Simulation summary

Crystal; Space group; Case; Functional; Result
SrNa2Se2; P-3m1; -; GGA-PBEsol; "lattice constant a 4.586 Å; lattice constant c 7.459 Å; density 3.562 g/cm³; mean distance to the nearest neighbour 2.912 Å; mean distance from Se to its 7 nearest neighbours 2.999 Å"
ordered PbS0.75Se0.125Te0.125; P2/m; Sn-on-Pb substitution (site 3 of 4), 1 in 16; r²SCAN; "lattice constant a 7.432 Å; lattice constant b 4.286 Å; lattice constant c 14.22 Å; mean distance from the doped site to its 6 nearest neighbours 2.960 Å; change in volume per atom -0.114 %"
ZrVMn4; F-43m; -; GGA-PBEsol; lattice constant a 6.722 Å
Sc4AsTe3; I4/mmm; P-on-Te substitution (site 1 of 2), 1 in 12; r²SCAN; "lattice constant a 5.743 Å; lattice constant c 11.58 Å; mean distance from the doped site to its 6 nearest neighbours 2.718 Å; change in volume per atom -2.134 %"
HfTa2Cr8Al; P3m1; Zr-on-Ta substitution (next to 12 Cr, 3 Hf and 1 Ta), 1 in 6; r²SCAN; "lattice constant a 4.886 Å; lattice constant c 7.973 Å; mean distance from the doped site to its 16 nearest neighbours 2.930 Å; change in volume per atom 0.756 %"
MgHg4Se5; F222; P substituting for Se (site 1 of 3), 1 in 15; r²SCAN; "lattice constant a 6.113 Å; lattice constant b 6.142 Å; lattice constant c 30.47 Å; mean distance from the doped site to its 4 nearest neighbours 2.463 Å; change in volume per atom -1.218 %"
Ga3PAsSb; P3m1; Ge-on-P substitution (site 1 of 2), 1 in 8; r²SCAN; "lattice constant a 4.060 Å; lattice constant c 20.09 Å; mean distance from the doped site to its 4 nearest neighbours 2.425 Å; change in volume per atom 0.206 %"
Cu2HgI4; P-42m; In-on-Hg substitution, 1 in 4; r²SCAN; "lattice constant a 6.108 Å; lattice constant c 6.414 Å; mean distance from the doped site to its 4 nearest neighbours 2.973 Å; change in volume per atom 1.700 %"
rock-salt InAs; Fm-3m; Si substituting for As, 12.5% Si; r²SCAN; "lattice constant a 5.680 Å; change in volume per atom -0.104 %"
Heusler LiNi2Ge; -; -; r²SCAN; lattice constant a 5.617 Å
CuAgZnSiS4; I-4; -; HSE; "lattice constant a 5.570 Å; lattice constant c 10.11 Å; density 4.161 g/cm³; mean distance to the nearest neighbour 2.243 Å; mean distance from Cu to its 4 nearest neighbours 2.342 Å; mean distance from Ag to its 4 nearest neighbours 2.557 Å"
CaMgRh2Ge2; C2/m; -; r²SCAN; "lattice constant a 7.382 Å; lattice constant b 4.262 Å; lattice constant c 6.959 Å"